## Na₂AgBiS₄ (P4/n), P-4-ordered, unlike-pair fraction 33%
GAM results
calculated band gap: 0.00 eV

## Ba₃SrPd₄Te₄ (C2)
mBJ results
calculated band gap: 0.64 eV

## Ni₅Ag₄ (I4/mmm), in the unit cell of Pd₅Ag₄
PBEsol+DMFT results
calculated band gap: 0.00 eV

## Sr₂PbB₃P₃O₁₅ (C2), +2% uniaxial strain parallel to [100]
HSEsol results
calculated band gap: 6.51 eV

## MnPd2Li (Fm-3m)
DFT-LDA results
calculated band gap: 0.00 eV

## RbAuH2S2 (Pm)
rSCAN results
calculated band gap: 1.39 eV

## UO₃ (P2₁2₁2₁)
DD-r2SCANH results
calculated band gap: 4.43 eV
expt.: UO3 (phase not stated): band gap 2.3 eV

## LiCa₂AgCl₆ (R3), pressure: 1 GPa
HSE06 hybrid DFT results
calculated band gap: 5.33 eV